Computed values

O-vacancy defect in a-In-Ga-Zn-O of metal composition In:Ga:Zn = 5:1:3 (atomic) (168-atom cell, configuration 4, Fermi energy at the conduction band edge, ½O₂ reference) was studied in HSE06 (relaxed in HSE06) (remark: a learned potential made the glass; not checked against measurements; corrected for the glass's own relaxation), where its formation energy at the most stable site (charge +2) equals 1.65 eV. the dissociation of BiH₂⁻ into BiH⁻ and H in the gas phase was studied in ωB97M-V//ωB97X-D3(BJ) (remark: not checked against measurements), where its dissociation energy at 0 K equals 2.18 eV. Within r2SCAN, an O atom (bonded to 2 In and 1 Ga; 3.04 Å from the defect) at an O vacancy (charge 0; the missing O was bonded to 3 In and 1 Zn; nearest metals Zn at 1.7 Å, In at 1.8 Å, In at 2.6 Å, In at 3.1 Å and In at 3.3 Å) in a-InGaZnO₄ obtained at a quenching rate of 3 K ps⁻¹ (remark: such values missed their lab check; a learned potential made the glass) is found to have a quadrupole coupling C_Q of ¹⁷O of 5.85 MHz and a field-gradient asymmetry η of 0.29. Within transition-state theory on optB88-vdW//r2SCAN+rVV10, the reaction Si-H* + Hf(NMe2)4 → Si-Hf(NMe2)3* + HNMe2 (Hf(NMe2)4 = tetrakis(dimethylamido)hafnium) at a full inhibitor layer of butylphosphonic acid (bound by BuPO3H2 + H* → PC4H10O3* + H2; 5.1 per nm²) on H/Si(100)-(2×1) at one H per dimer atom (10 Pa gas pressure, 1.18 nm² cell) (remark: not checked against measurements; a surface atom is drawn up, over an unknown barrier; from a constrained structure, not a true saddle; its electronic state is in doubt; other bonds change too; the final products' energy is unknown; with estimated vibrations) is found to have a log10 of the net rate per site in s⁻¹, ignoring competing reactions (150 °C) of -67.4, a log10 of the net rate per site in s⁻¹, ignoring competing reactions (250 °C) of -55.6 and a log10 of the net rate per site in s⁻¹, ignoring competing reactions (350 °C) of -47.5. dissociation of adsorbed SiHOC(CH₃)(CHC(CH₃)(O)) into acac* and SiH* on Rh(211) (acac: acetylacetonate) was studied in r2SCAN+rVV10//rev-vdW-DF2 (remark: the same calculation in rev-vdW-DF2 missed its lab check; a bond is so stretched that an adsorbate may be little more than its pieces; the slab's lower magnetic state isn't used), where its activation barrier from the adsorbed reactant equals 0.49 eV. Within scalar-relativistic r2SCAN, an isolated pair of neutral B and Ar atoms (lowest electronic state found, classical scattering by the repulsive part of the potential, Ar striking B at rest, by laboratory energy) (remark: not checked against measurements) is found to have a nuclear stopping cross section (at 470 eV) of 326 eV Å², a nuclear stopping cross section (at 1409 eV) of 480 eV Å², a nuclear stopping cross section (at 4695 eV) of 619 eV Å² and a nuclear stopping cross section (at 14086 eV) of 682 eV Å². Within transition-state theory on RPBE//r2SCAN+rVV10, the etch step CH3Cl(g) → CH3 (on 1 O) + Cl (on 2 Zn) (CH3Cl breaking its C-Cl bond) on bare (101̄0) surface of wurtzite ZnO (in-plane cell area of 1.34 nm²) (remark: not checked against measurements) is found to have a log10 of the rate of crossing the barrier in s⁻¹ (from the gas at 1 Torr, per free site, 25 °C) of -18.5, a log10 of the rate of crossing the barrier in s⁻¹ (from the gas at 1 Torr, per free site, 250 °C) of -9.6, a log10 of the rate of crossing the barrier in s⁻¹ (from the gas at 1 Torr, per free site, 600 °C) of -4.7 and a log10 of the rate constant of crossing the barrier in s⁻¹ (from the adsorbed state, 25 °C) of -9.4. gas-phase elimination of an atomic fluorine anion from AsF₅⁻ to leave AsF₄ was studied in ωB97M-V//ωB97X-D3(BJ) (remark: not checked against measurements; unsure, as CCSD(T) disagrees), where its dissociation energy at 0 K equals 3.59 eV. Within scalar-relativistic r2SCAN, a single gas-phase pair of neutral Li and Tc atoms (most stable electronic state found, plus sign indicates excess positive charge on the Tc side) is found to have a dipole moment (1.4 Å apart) of -2.61 D, a dipole moment (1.5 Å apart) of -2.33 D, a dipole moment (1.6 Å apart) of -2.17 D, a dipole moment (1.8 Å apart) of -2.22 D, a dipole moment (2 Å apart) of -2.50 D and a dipole moment (2.2 Å apart) of -2.65 D. Within B2GP-PLYP-D3(BJ)//ωB97X-D3(BJ), the gas-phase ion-pair formation e⁻ + Te(OMe)2 → Te(OMe)⁻ + OCH3⁺ (rearranged) + e⁻ (remark: not checked against measurements) is found to have a thermochemical threshold energy at 0 K of 7.72 eV. rocksalt yttrium monosulphide (r2SCAN-optimized geometry) was studied in HSE06 + Boltzmann transport with a constant mean free path (remark: the same calculation in r2SCAN missed its lab check), where its ordinary weak-field Hall coefficient at 295 K (negative if electron-like) equals -2.08 ×10⁻¹⁰ m³/C. Within one-shot HSE06 on r2SCAN+rVV10 orbitals and geometries, a free-standing (111) slab of polar orthorhombic (Pca21) ZrO₂ with 5 cation layers (P ∥ c, 3 H₂O(ads) per face, 46 Å² cell) (remark: the same calculation in r2SCAN+rVV10 missed its lab check; includes the effect of the field from its faces' net charge) is found to have an energy change from the bare film (per H2O taken up, negative if favorable) of -1.096 eV. Within PBE0-D3(BJ)//ωB97X-D3(BJ), the gas-phase dissociative electron attachment e⁻ + PbBr3 → PbBr2 + Br⁻ (remark: not checked against measurements) is found to have a thermochemical threshold energy at 0 K of -2.29 eV. the dissociation of adsorbed HCN into adsorbed CH and N on the Co/Si-terminated CoSi₂(110) surface was studied in r2SCAN+rVV10//rev-vdW-DF2 (remark: the same calculation in rev-vdW-DF2 missed its lab check), where its activation barrier from the adsorbed reactant equals 1.11 eV and its energy of the transition state relative to the gas-phase reactant equals -0.64 eV. Within RPBE + transition-state theory with r2SCAN vibrations, Al_ad on Al-terminated C15-Al₂Lu(111) (most stable bulk-truncated termination) (remark: the same calculation in r2SCAN missed its lab check on pure metals' adatoms) is found to have a log10 of the defect's own diffusion coefficient in cm²/s at 300 °C of -7.3, a log10 of the surface mass-transport diffusivity δD in cm³/s at 100 °C (stoichiometric crystal) of -29.9, a log10 of the surface mass-transport diffusivity δD in cm³/s at 300 °C (stoichiometric crystal) of -22.8 and a log10 of the surface mass-transport diffusivity δD in cm³/s at 400 °C (stoichiometric crystal) of -20.8. N on P's site in zinc-blende GaP (F-43m) (in its lowest form at each charge) was studied in HSE06 (remark: not checked against measurements), where its isotropic principal value of the elastic dipole (positive if it expands the crystal) (charge 0) equals -12.4 eV. Ni in an interstitial position in zincblende carborundum was studied in r2SCAN, where its Bader charge of the Ni atom (defect charge +2) equals 0.33 e, its Bader charge of the Ni atom (defect charge +1) equals 0.11 e and its Bader charge of the Ni atom (defect charge 0) equals -0.05 e. the aqueous equilibrium [SbCl(OH)2] + Cl⁻ + H⁺ ⇌ [SbCl2(OH)(H2O)] was studied in PBE0-D3(BJ)/SMD//B3LYP-D4 with no outer waters and a literature proton hydration energy (remark: not checked against measurements, and ωB97M-V/SMD's mean absolute error on binding constants is 8.1 log units), where its log10 of the equilibrium constant at 25 °C equals 8.7. dissociative electron attachment to gas-phase SiH₂(CF₃) forming CF₃⁻ and SiH₂ was studied in CCSD(T)//ωB97X-D3(BJ) (remark: not checked against measurements), where its thermochemical threshold energy at 0 K equals 0.84 eV. an isolated pair of neutral F and Hf atoms (lowest electronic state found, relative to the separate atoms) was studied in scalar-relativistic r2SCAN (remark: not checked against measurements; lacks spin-orbit coupling, which matters here), where its interaction energy (0.8 Å apart) equals 159.5 eV, its interaction energy (0.9 Å apart) equals 92.49 eV, its interaction energy (1 Å apart) equals 54.05 eV, its interaction energy (1.1 Å apart) equals 30.42 eV, its interaction energy (1.2 Å apart) equals 15.53 eV and its interaction energy (1.3 Å apart) equals 6.047 eV. Within a collision-limit estimate on PBE0-D3(BJ), the gas-phase reaction [In(NHMe)3]2 → 2 In(NHMe)3 (remark: not checked against measurements) is found to have a log10 of an upper bound on the high-pressure rate constant in s⁻¹ (200 °C) of -1.1, a log10 of an upper bound on the high-pressure rate constant in s⁻¹ (300 °C) of 2.7 and a log10 of an upper bound on the high-pressure rate constant in s⁻¹ (400 °C) of 5.3. Within LAK ΔSCF on r2SCAN geometries, an In atom (neighbours O at 2.12, 2.15, 2.18, 2.21 and 2.26 Å; H at 1.91 Å; nearest metal In at 3.23 Å; 1.91 Å from the defect) at an O vacancy holding one H (charge +1; as H on metal; the missing O was bonded to 4 In; nearest metals In at 1.9 Å, In at 2.2 Å, In at 2.3 Å, In at 2.5 Å and In at 3.7 Å) in amorphous In2O3 (remark: not checked against measurements; a learned potential made the glass; without the cell's charged background, about 0.2 eV higher per unit of positive charge) is found to have a core-level In 3d binding-energy shift (relative to its element's mean in the defect-free film) of 0.04 eV. An In atom (bonded to 5 O; 2.26 Å from the defect) at an O vacancy holding two H (charge +2; as one H on metal and a hydroxyl; the missing O was bonded to 3 In; nearest metals In at 2.0 Å, In at 2.2 Å, In at 2.2 Å, Ga at 3.0 Å and Zn at 3.1 Å) in In-Ga-Zn oxide (amorphous, 4:2:3 metal atomic ratio) was studied in HSE06 on r2SCAN geometries (remark: such values missed their lab check, which had only other elements; a learned potential made the glass), where its quadrupole coupling C_Q of ¹¹⁵In equals 207 MHz. Within optB88-vdW on rev-vdW-DF2 geometries, an ordered monolayer of the sulfonic acid C18H38O3S (R-SO3H → RSO3* + ½ H2, R = octadecyl) on unmodified cobalt (0001) (remark: not checked against measurements; a small difference, which magnifies errors) is found to have a reaction energy per added molecule (on going from 3.17 to 3.81 per nm², negative if favourable) of -3.2 eV and a reaction energy per added molecule (on going from 3.81 to 4.76 per nm², negative if favourable) of -3.8 eV.